crystal; symmetry; case; theory; density of states N(E) averaged over approximately E_F ± 0.2 eV [states/eV per atom]
Sc5Si3; I4/mcm; (101) surface, 4.8 Å film; PBEsol; 1.301
monoclinic AuInPd₄(010) slab; C2/m, #12; 3.9 Å thin film; PBEsol; 0.776